Calculated properties

With DFT (LDA), we obtain for fcc ScH2 a DOS near E_F (about ±0.2 eV) of 0.232 states/eV per atom and a ⟨v_F⟩ of 5.657 10⁵ m/s.

With DFT (PBEsol), we obtain for CuNaO2 (space group P4/mmm, tetragonal) a DOS near E_F (about ±0.2 eV) of 0.840 states/eV per atom, a ⟨v_F⟩ of 2.582 10⁵ m/s and an energy per atom referenced to the Cmcm structure of 237.2 meV/atom.

With DFT (PBE), we obtain for AlCuTi2 (space group P4/mmm, tetragonal) a DOS near E_F (about ±0.2 eV) of 1.003 states/eV per atom.

Calculations on Ta3ZrSi4 (space group Pmm2, orthorhombic) with rVV10 yield a DOS near E_F (about ±0.2 eV) of 0.443 states/eV per atom.

Calculations on TaTiSi4 (space group F222, orthorhombic) (-2% (010) biaxial strain) with DFT (r2SCAN) yield a DOS near E_F (about ±0.2 eV) of 0.242 states/eV per atom and a mean in-plane stress (negative in compression) of -11.23 GPa.

Calculations on Zr4AgCu (space group C2/m) (+2.25% biaxial strain in the (010) plane, other dimensions held) with DFT (LDA) yield a DOS near E_F (about ±0.2 eV) of 0.727 states/eV per atom.

With DFT (PBE), we obtain for GaNi2Sb (space group Pmn2_1, orthorhombic) (+1.2% (001) biaxial strain) a DOS near E_F (about ±0.2 eV) of 0.371 states/eV per atom, a strain energy E_s of 1.491 meV/atom and a mean in-plane stress (negative in compression) of 1.520 GPa.

With DFT (PBEsol), we obtain for ZnCdAsF (space group P-6m2, hexagonal) (pressurized to 6 GPa) a DOS near E_F (about ±0.2 eV) of 0.127 states/eV per atom.

Calculations on Pt3NiGe2Si2 (space group Pm) (-1.5% biaxial strain in the (001) plane) with DFT (r2SCAN) yield a DOS near E_F (about ±0.2 eV) of 0.269 states/eV per atom.

With DFT (PBE), we obtain for Ba2Ag2PBi (space group P-6m2, hexagonal) (-0.75% (11-20) biaxial strain) (remark: doubtful) a DOS near E_F (about ±0.2 eV) of 0.073 states/eV per atom.

Calculations on GeBiGaSe4 (space group I-4m2, tetragonal) with DFT (PBE) yield a DOS near E_F (about ±0.2 eV) of 0.156 states/eV per atom.

Calculations on IrRh (space group P4/mmm) (-2.25% biaxial strain in the (001) plane, other dimensions held) with DFT (PBE) yield a DOS near E_F (about ±0.2 eV) of 1.087 states/eV per atom, a ⟨v_F⟩ of 6.231 10⁵ m/s, a strain energy E_s of 35.23 meV/atom and a mean in-plane stress (negative in compression) of -18.44 GPa.